At the r2SCAN meta-GGA level, the amorphous Al2O3–Sr3Ta interface (remark: a learned potential made the glass; this method failed a lab check: effective work function on HfO₂) shows an effective work function of 3.40 eV. According to r2SCAN+rVV10, R-3m LiCoO2(10-14) on F-43m ZnTe(110) has a work of separation of 0.352 J/m², a shortest distance across of 2.00 Å and an interface dipole of -0.401 eV. According to r2SCAN+rVV10 with HSE06 band edges, P-3m1 Cs2PtC2(11-20) on Pnnm FeP2(010) has a valence offset (film less substrate) of 0.856 eV and a conduction offset (film less substrate) of 0.756 eV. At the r2SCAN+rVV10 with HSE06 band edges level, a Rb2PtCl6(110) (Fm-3m)/InP(110) (F-43m) stack shows a valence offset (film less substrate) of -1.82 eV and a conduction offset (film less substrate) of -0.185 eV. According to r2SCAN+rVV10 with HSE06 band edges, a GaAs(111)A (F-43m)/SrZn2P2(0001) (P-3m1) stack, coincidence cell 2 has a valence offset (film less substrate) of 0.170 eV and a conduction offset (film less substrate) of 0.0304 eV. According to r2SCAN+rVV10, Fm-3m Cu(110) on C2/m NbTe2(20-1), fit 2 has a work of separation of 1.34 J/m², a shortest distance across of 2.55 Å and a contact potential of -0.500 eV. According to r2SCAN+rVV10, Pm-3n V3Sb(110) on Pm-3m ZrRh3(110) has a work of separation of 6.34 J/m², a shortest distance across of 2.26 Å and a contact potential of -0.612 eV. According to r2SCAN meta-GGA, NbSi2 deposited on AlAs(001) has an interface energy of 1.60 J/m². According to r2SCAN+rVV10 with HSE06 band edges, Fm-3m MgS(100) on P4mm BaTiO3(100) has a valence offset (film less substrate) of 1.66 eV and a conduction offset (film less substrate) of 2.21 eV. According to r2SCAN+rVV10 with HSE06 band edges, monolayer SnS2 stacked on monolayer PtTe2 (remark: unreliable, as it has next to no gap) has an electron barrier from the lower sheet into the upper of -0.883 eV. At the r2SCAN+rVV10 with HSE06 band edges level, an InF3(01-12) (R-3c)/CuGaS2(101) (I-42d) stack shows a valence offset (film less substrate) of -5.45 eV and a conduction offset (film less substrate) of -1.19 eV. At the r2SCAN+rVV10 with HSE06 band edges level, Pm-3m FeNi3(100) on Pm-3m KNiF3(100) (remark: this method failed a lab check: a barrier's change between two metals on one substrate) shows an electron barrier of 2.30 eV and a hole barrier of 3.94 eV. At the r2SCAN+rVV10 with HSE06 band edges level, Mo(110) (Im-3m) deposited on Gd3GaO6(110) (Cmc21) (remark: this method failed a lab check: a barrier's change between two metals on one substrate; 4f levels left out) shows an electron barrier of 1.64 eV and a hole barrier of 3.68 eV. According to r2SCAN+rVV10, P63mc AlN(11-20) on R-3c Ga2O3(01-12) has a work of separation of 3.64 J/m², a shortest distance across of 1.81 Å and an interface dipole of -0.545 eV. According to r2SCAN+rVV10, Fddd RuAl2(111) on Immm CsS(011) has a work of separation of 0.915 J/m², a shortest distance across of 2.24 Å and an interface dipole of 1.42 eV. According to r2SCAN+rVV10, Pnnm PtO2(110) on F-43m ZnTe(100), fit 2 has a work of separation of 1.91 J/m², a shortest distance across of 1.99 Å and an interface dipole of 1.90 eV. At the r2SCAN+rVV10 level, YbHg(100) (Pm-3m) covered by Os(10-11) (P63/mmc) shows a work of separation of 3.41 J/m², a shortest distance across of 2.74 Å and a contact potential of 2.15 eV. At the r2SCAN+rVV10 level, monolayer BN stacked on monolayer ZrS3 shows a binding energy of 16.1 meV/Å², a spacing of 3.39 Å and an interface dipole of -0.0879 eV. According to r2SCAN meta-GGA, Pb3Ca2O8 (R-3m) has a volume of 15 Å³/atom. At the HSE06 with spin–orbit coupling level, the interface of In0.9375Ga0.0625P0.4375Sb0.5625 with InSb, pseudomorphic on InP0.3125Sb0.6875(001) shows an electron barrier from the first layer into the second of 0.219 eV, a hole barrier from the first layer into the second of -0.345 eV, a calculated first layer's gap of 0.242 eV and a calculated second layer's gap of 0.116 eV. According to r2SCAN+rVV10, Bi2OS2(001) (P4/nmm) covered by Sr2TiO4(001) (I4/mmm) has a work of separation of 0.901 J/m², a shortest distance across of 2.93 Å and an interface dipole of -1.89 eV. At the HSE06 with spin–orbit coupling level, the interface of Si1−xGex (x = 0.125) with Si, pseudomorphic on Si(110) shows an electron barrier from the first layer into the second of -0.0320 eV, a hole barrier from the first layer into the second of 0.139 eV, a calculated first layer's gap of 1.02 eV and a calculated second layer's gap of 1.12 eV. At the r2SCAN+rVV10 level, Cs2PtC2(10-10) (P-3m1) covered by TbZn(111) (Pm-3m) (remark: this method failed a lab check: work of separation) shows a work of separation of 0.609 J/m². According to r2SCAN+rVV10 with HSE06 band edges, PtSe2(0001) (P-3m1) deposited on BaMg2P2(0001) (P-3m1) (remark: this method failed a lab check: a barrier's change between two metals on one substrate) has an electron barrier of 1.43 eV and a hole barrier of 0.323 eV. According to HSE06 with spin–orbit coupling, the interface of AlxGa1−xN (x = 0.8125) with AlxGa1−xN (x = 0.0625), pseudomorphic on GaN(0001) (remark: this method failed a lab check: barrier for holes) has a hole barrier from the first layer into the second of -0.385 eV. At the a dielectric-dependent hybrid with spin–orbit coupling level, KNbO3/BiAl0.25Y0.75O3 on NdScO3(001) shows a hole barrier from the first layer into the second of -0.916 eV, a calculated first layer's gap of 2.86 eV and a calculated second layer's gap of 3.57 eV. At the r2SCAN meta-GGA level, TaMgN2 (P63/mmc) shows a formation energy of -1.3 eV/atom. At the r2SCAN+rVV10 level, PtCoO2(0001) (R-3m) covered by ZrGe2(010) (Cmcm), coincidence cell 2 shows a work of separation of 5.31 J/m², a shortest distance across of 2.35 Å and a contact potential of -0.0600 eV. At the r2SCAN+rVV10 with HSE06 band edges level, an AlAs(110) (F-43m)/K3Bi(10-10) (P63/mmc) stack shows a valence offset (film less substrate) of -1.43 eV and a conduction offset (film less substrate) of 0.382 eV. At the r2SCAN meta-GGA level, RuO2 deposited on AlGaAs2(110) shows an interface energy of -4.38 J/m². According to r2SCAN+rVV10, NaBr(100) (Fm-3m) covered by Ba2SnO4(001) (I4/mmm) has a work of separation of 0.647 J/m², a shortest distance across of 2.47 Å and an interface dipole of -2.01 eV. According to r2SCAN+rVV10, Pnma NiGe(101) on R3m InSe(0001) has a shortest distance across of 2.38 Å and an interface dipole of -0.0447 eV.